DFT results

- homogeneous gas reaction in which Zn(CH₃)₂ and AlH₃ swap ligands to yield ZnH(CH₃) and AlH₂(CH₃): r2SCAN-D4//ωB97X-D3(BJ) (remark: not checked against measurements) enthalpy of reaction at 298 K -18.9 kJ mol⁻¹